DFT results

| crystal | case | theory | N–Ga separation averaged over 3 neighbours of the defect's nitrogen atom (64-site supercell, single-k-point sampling) [Å] |
|---|---|---|---|
| gallium monoarsenide (GaAs) | N_As-Ga_As, charge state -2, Cs symmetry | PBEsol at r2SCAN's lattice | 2.056 |